Computed values

compound	symmetry	system	method	calculated band gap [eV]
VCu3Se2Te2	No. 35	P1-type ordering	HSE06 hybrid DFT	1.37